Simulation summary

Mg$_{3}$Hf$_{2}$ [R$\bar{3}$m], (11$\bar{2}$0) surface, film thickness 6.3 Å by PBEsol -> electronic DOS in a window of about ±0.2 eV centered on the Fermi energy 0.752 states/eV per atom
Ba$_{2}$NiP [R3m], (11$\bar{2}$0) surface, film thickness 8.2 Å by HSE06 -> electron work function 2.24 eV
Ti$_{2}$Mo$_{3}$Si$_{3}$ [C2/c], manganese substituting for titanium, substitution level 1/8 by r²SCAN -> substitutional energy 1.18 eV
1T-TaS$_{2}$, hafnium substituting for tantalum, substitution level 1/9 by rVV10 -> electronic DOS in a window of about ±0.4 eV centered on the Fermi energy 0.472 states/eV per atom
IrNi [I4$_{1}$/amd], (100) surface, film thickness 7.3 Å by vdW-DF-C09 -> electron work function 5.02 eV
TiFePt$_{2}$ [P4/mmm], nickel substituting for iron, substitution level 1/8 by PBEsol (remark: doubtful) -> substitutional energy -0.21 eV
MnCo$_{5}$Ga$_{4}$ [P4/mmm], (110) surface, film thickness 8.0 Å by PBEsol -> mean NN distance 2.404 Å, slab thickness between the outermost nuclei 6.462 Å, minimum interatomic distance 2.335 Å
Ba2PtPd [P21/m], (100) surface, 17.1 Å film by TM (remark: doubtful: it includes the strain energy of another functional's geometry) -> surface formation energy 0.72 J/m2
Sr2MgZnBi4 [I-4m2], (100) surface, 9.1 Å film by PBEsol -> surface formation energy 0.56 J/m2
TiNiC [P-62m] by PBEsol (remark: doubtful: the average over energy may be far from the value at the Fermi level itself, and can even change the other way) -> electronic DOS in a window of about ±0.4 eV centered on the Fermi energy 0.517 states/eV per atom
MnFe$_{4}$Co [P3m1], (11$\bar{2}$0) surface, film thickness 7.3 Å by SevenNet-0 (machine-learned potential) -> surface formation energy 2.19 J/m2
Zr$_{4}$Ag$_{3}$ [I4/mmm] by PBEsol -> atomic volume 19.9 Å3/atom
TaWC$_{2}$ [P$\bar{6}$m2], (11$\bar{2}$0) surface, film thickness 4.4 Å by r²SCAN -> calculated band-gap energy 0.00 eV
FeNi$_{2}$GeO$_{6}$ [R3], neutral missing iron atom, supercell size: 40 atoms, reference: pure elements by PBEsol -> formation energy 3.16 eV
Li$_{2}$BaMnV$_{2}$O$_{8}$ [P$\bar{3}$], neutral missing lithium atom, simulation box of 42 atoms by r²SCAN -> total spin magnetic moment of the cell 14 Bohr magnetons, maximum atom-resolved spin moment 3.956 Bohr magnetons
Ca$_{4}$MgSn$_{3}$ [C2/c], neutral missing magnesium atom, supercell size: 32 atoms, reference: pure elements by PET-OMAD-S (machine-learned potential) -> formation energy 1.70 eV